Simulation summary

## Mg2AsPSe6 (R3)
mBEEF results
remark: doubtful: it includes the strain energy of another functional's geometry
excess enthalpy over a mechanical mixture of R-3 MgPSe3 and R-3 MgAsSe3: 3.756 meV per atom